Computed values

| crystal | symmetry | case | functional | remark | result |
|---|---|---|---|---|---|
| Pb3C2Ge | No. 44 | - | LDA | without LO-TO splitting | maximum zone-center phonon frequency (no LO-TO splitting) 517 1/cm |
| RbBaCO3F | No. 187 | - | PBEsol | - | softest optical mode frequency at q = 0 (negative if unstable) 21.94 1/cm; direction-averaged optical dielectric constant 2.449; direction-averaged n(0) 1.565; linear birefringence (e-ray index minus o-ray index) -0.116 |
| uzonite (As4S5) | - | at 2 GPa | HSE06+D3(BJ) | - | softest optical mode frequency at q = 0 (negative if unstable) 37.13 1/cm |
| Pb2ZnSSe2 | No. 44 | - | r²SCAN | - | mass per unit volume 7.447 g/cm^3; avg. NN distance r_NN 2.764 Å; lattice parameter a 3.997 Å; lattice constant b 5.972 Å; c-axis lattice parameter 12.51 Å; mean Zn-site bond distance (CN = 6) 2.749 Å |